DFT results

* Al₂Cu (I4/mcm, tetragonal), randomly distributed S_Al substitutional defects, c = 2.9/100 per lattice site, or 4% relative to Al sites only: PBEsol (remark: many defects may have changed form on relaxing) d_min(S–S) 3.25 Å, shortest S–Cu distance 2.31 Å, shortest S–Al distance 2.35 Å, d_min(Cu–Cu) 2.38 Å, shortest Cu–Al distance 2.40 Å, d_min(Al–Al) 2.62 Å